Calculated properties

* zinc-blende CdS in F-43m, Bi on S's site: HSE06 hybrid DFT distance from the Bi atom to its nearest neighbour, Cd (charge 0) 2.75 Å, displacement of the Bi atom from the lattice site (charge 0) 0.02 Å, distance from the Bi atom to its nearest neighbour, Cd (charge -1) 2.70 Å, displacement of the Bi atom from the lattice site (charge -1) 0.03 Å